Formula	Space group	Theory	Remark	ΔEf [eV/atom]
NaTlTe2	R-3m, #166	PET-OMat-S (machine-learned potential)	-	-0.34
Pb4PtS4Se	R-3m	MACE-MPA-0 (machine-learned potential)	-	-0.37
TiMoN2	P-6	DFT-PBEsol	-	-1.18
HgSc2SeTe3	P1	DFT-HSE06	-	-0.98
Ba5OSe4	Immm, #71	r²SCAN+D3(BJ)	doubtful: it includes the strain energy of another functional's geometry	-2.38
LaNi3Si	P4mm, #99	DFT-r2SCAN	-	-0.50
BaSnWO6	P312, #149	DFT-r2SCAN	-	-2.43
WVCSi	Pmm2, #25	DFT-r2SCAN	-	-0.08